compound, space group, case, method, remark, result
NbReS₆W, -, "2D sheet, -0.5% in-plane uniaxial strain perpendicular to the shortest lattice vector", HSE06@PBE, "doubtful: the step to a band edge, which was taken from another method's bands, may not hold here", theoretical E_g 1.88 eV
BiLi₂O₆Sb, "R3, no. 146", -, PET-OMAD-S+D3(BJ) (machine-learned potential), -, K_0 79 GPa